formula & space group & method & theoretical band gap [eV] \\
\hline
rhombohedral Bi3GaSe6 & R3m & HSE06+D3(BJ) & 0.37 \\
monoclinic Sr5AsP7 & Cm & evGW0@r2SCAN & 2.03 \\
trigonal ordered HfS1.5Se0.5 & P-3m1 & rVV10 & 0.68 \\
orthorhombic ordered CdTe0.75Se0.25 & Amm2 & hybrid DFT (HSE06) & 1.37 \\